At the r2SCAN molecular dynamics level, the recoil ejection of MoCl from the surface of MoS2 monolayer with S partially exchanged for Cl (2.9 × 10¹⁴ cm⁻²) (E_kick = 14.76 eV away from the surface along its normal, on MoCl as a whole incl. bridging ligands, single run, 4 Mo-S, 1 Mo-Cl and 2 Cl-Mo anchoring bonds, Mo 1.90 Å below the topmost atom, 1.40 nm² cell, 0 K, fragment tracked as kicked atoms with attached ligands, dissociated ones removed) shows a sum of the atomic-sphere magnetic moments of the departing fragment at 125.67 fs of 3.48 μB, a sum of the atomic-sphere magnetic moments of the departing fragment at 151.87 fs of 3.74 μB, a sum of the atomic-sphere magnetic moments of the departing fragment at 183.35 fs of 3.65 μB, a sum of the atomic-sphere magnetic moments of the departing fragment at 230.36 fs of 3.41 μB, a sum of the atomic-sphere magnetic moments of the departing fragment at 287.92 fs of 2.88 μB and a sum of the atomic-sphere magnetic moments of the departing fragment at 351.61 fs of 2.78 μB.